hexagonal Ti4SnC2P [P-6m2, hexagonal], (11-20) surface plane, 7.9 Å thick film | PBEsol | vacuum work function 3.95 eV
tetragonal CrNi4 [I4/m, tetragonal], (110) surface plane, 7.8 Å thick film | HLE17 | vacuum work function 4.92 eV
YAuSi, (001) film, about 12 Å thick (on the ordered crystal's own axes), with La for the outermost Y | r2SCAN | vacuum work function 2.48 eV
NbPtSi [Pnma], (001) surface, 11.0 Å film | r2SCAN+rVV10 | vacuum work function 4.56 eV
BaPtZn [P63/mmc], (11-20) surface, 4.4 Å film | HSE06 (remark: doubtful) | vacuum work function 2.40 eV
tetragonal V2Se [P4/nmm, tetragonal], free-standing 2D crystal, layer count 1 | HISS+SOC | vacuum work function 4.13 eV
tetragonal Ca3Mg2Al [P4/mmm, tetragonal], (110) surface plane, 8.1 Å thick film | LDA | vacuum work function 3.37 eV
W3MoC4 [P-6m2], (11-20) surface, 7.2 Å film | HSE06 | vacuum work function 4.56 eV
tetragonal RuIr4Co3 [P4/mmm, tetragonal], (110) surface plane, 7.5 Å thick film | r2SCAN+rVV10 (remark: doubtful) | vacuum work function 5.10 eV
cubic MnIrCoAl [F-43m, cubic], (110) surface plane, 10.3 Å thick film | PBEsol | vacuum work function 4.83 eV
tetragonal Mo3Cr4 [I4/mmm, tetragonal], (110) surface plane, 10.5 Å thick film | HSE06 | vacuum work function 4.66 eV
TiZnBi, (001) slab, thickness ≈ 14 Å, indexed as {001} in the underlying tetragonal cell, As substituted for the outermost Bi | r2SCAN | vacuum work function 3.99 eV
monoclinic Ag2Al [Cm, monoclinic], (010) surface plane, 5.8 Å thick film | HSE06 | vacuum work function 4.20 eV
orthorhombic Au3In [Pmmn, orthorhombic], (001) surface plane, 20.5 Å thick film | optB88-vdW | vacuum work function 4.91 eV
LaPtPdAl2 [P4/nmm], (100) surface, 4.4 Å film | r2SCAN | vacuum work function 2.93 eV
tetragonal Mg2Ag2In [P4/mbm, tetragonal], (100) surface plane, 3.8 Å thick film | HISS (remark: doubtful) | vacuum work function 3.88 eV
monoclinic Ag7In3 [C2/m, monoclinic], (110) surface plane, 8.1 Å thick film | HISS | vacuum work function 4.22 eV
scandium bromide, substitutional oxygen impurity at the bromine site (O_Br) in a sheet, substitution level 1/24 | r2SCAN+rVV10 | vacuum work function 7.64 eV
InSiTe3, substitutional gallium impurity at the silicon site (Ga_Si) in a sheet, substitution level 1/6 | HSE06 | vacuum work function 5.64 eV
Ba3Au, (11-20) slab, ca. 14 Å thick | BEEF-vdW | vacuum work function 2.63 eV
FeCo2Pt, (100) slab, thickness ≈ 7 Å, Cu substituted for the outermost Fe | PBEsol | vacuum work function 4.86 eV
orthorhombic NbCoAl [Pnma, orthorhombic], (100) surface plane, 9.0 Å thick film | PBEsol | vacuum work function 4.35 eV
LaZn2As2, (10-11) slab, roughly 10 angstroms thick, using the ordered phase's crystallographic axes | HSEsol+SOC | vacuum work function 3.34 eV
tetragonal LaPdSb2 [P4/nmm, tetragonal], (100) surface plane, 6.7 Å thick film | optB88-vdW | vacuum work function 4.01 eV
NiCuIn4, (101) slab, roughly 7 Å in thickness, corresponding to a {111} face of the cubic parent | optPBE-vdW | vacuum work function 4.28 eV
monoclinic Fe2PdNi6 [C2/m, monoclinic], (001) surface plane, 21.4 Å thick film | PBEsol | vacuum work function 4.59 eV
Co2Pt2NiAl, (010) slab, roughly 7 angstroms thick, using the ordered phase's crystallographic axes | r2SCAN | vacuum work function 4.83 eV
Ca3InGa, (001) film, about 8 Å thick ({110} on the underlying tetragonal axes), with Li for the outermost Ca | PBEsol | vacuum work function 3.63 eV
orthorhombic chromium monoboride [Cmcm, orthorhombic], (100) surface plane, 5.8 Å thick film | HSE06 | vacuum work function 4.33 eV [measured: CrB (Cmcm): work function = 3.03 eV (298 K)]
rhombohedral SrNiCuSi [R3m, rhombohedral], (11-20) surface plane, 6.1 Å thick film | PBEsol | vacuum work function 3.48 eV
monoclinic MnCoPt2Ni2 [P2/m, monoclinic], (001) surface plane, 12.7 Å thick film | LDA | vacuum work function 5.20 eV
SbP [R3m], sheet, 5 layers | TASK (remark: doubtful) | vacuum work function 3.23 eV